Computed values

At the r2SCAN+rVV10 level, Tl$_4$SrV$_2$O$_8$ (I4$_1$/a) shows a density of 7.12 g/cm³ and a cohesive energy of 5.01 eV/atom.
At the DFT-PBEsol level, La4Rh3 (I-43d) shows a mean linear thermal expansion at 300 K in the full quasi-harmonic approximation by PBEsol of 12.9 10⁻⁶/K, a share of the other modes' expansion at 300 K that stiffening modes cancel, by PBEsol of 0.0 % and a mismatch with 8 × 10⁻⁶/K of the mean linear thermal expansion from 300 to 1000 K by PBEsol of 4.3 10⁻⁶/K.